DFT results

Q: What does PBE give for the (11-20) surface of HfNbCrN3 [P3m1] (7.9 Å film) (remark: doubtful)?
A: The mean distance to the nearest neighbour is 2.025 Å, the distance between the film's outermost nuclei is 6.458 Å and the shortest distance between two atoms is 1.855 Å.

Task: estimate the PBE result for tetragonal InSc3YN5(110) [I4mm] (9.2 Å film) (remark: doubtful: it includes the strain energy of another functional's geometry).
Answer: surface energy 0.8 J/m²

Q: What does r2SCAN+D3(BJ) give for KRbSn2O3 [R-3m]?
A: The hole mass (harmonic mean over directions) is 0.195 m_e.

Q: What does PBE give for monoclinic GeS2O6 [P2_1/c]?
A: The computed band gap is 3.0 eV.

Q: What does HSEsol give for trigonal Te(0001) (11.9 Å film) (remark: doubtful)?
A: The computed smallest direct gap is 0.832 eV.
In experiments on bulk Te (P3121), the band gap is 0.33 eV (0 K).

Q: What does MACE-MPA-0 (machine-learned potential) give for the (110) surface of CrB4 [Immm] (7.3 Å film)?
A: The surface energy is 2.4 J/m².

Task: estimate the SCAN result for hexagonal Pb2Cu4Zr3 [P-62m].
Answer: density of states within about 0.4 eV of the Fermi level 0.367 states/eV per atom

Task: estimate the PBE result for a (100) surface slab of BiSn (about 9 Å thick, with Ge for the outermost Sn) (remark: doubtful).
Answer: density of states within about 0.2 eV of the Fermi level 0.490 states/eV per atom